With HSE06 hybrid DFT, we obtain for NaInSe2 in I-42d (on the lattice of NaInS2) a calculated band gap of 2.8 eV.
With r2SCAN meta-GGA, we obtain for TiMoCN in #123 a volume of 10 Å³/atom.
Calculations on Pt3Pd2In in Fddd with PET-OMAD-S (machine-learned potential) yield a lowest optical phonon at the zone centre (negative if imaginary) of 59.36 cm⁻¹.
With vdW-DF-cx, we obtain for Ru2AgCu5 in #156 (+3% uniaxial deformation along [0001], cell otherwise fixed) a density of states within about 0.2 eV of the Fermi level of 0.813 states/eV per atom.
With PBEsol+SOC, we obtain for ScCoC2 in #38 a density of states within about 0.2 eV of the Fermi level of 0.391 states/eV per atom.
With GAM, we obtain for Ti3Nb4N7 in R-3m (at 3 GPa) a calculated band gap of 0.0 eV.
With rVV10, we obtain for C8H9ClN2O3 in #2 (remark: doubtful) a hole mass (harmonic mean over directions) of 4.270 m_e.
With GGA-PBEsol, we obtain for delafossite CuAlO2 in R-3m (-2% uniaxial strain along [0001]) a mean electron effective mass of 0.72 m_e.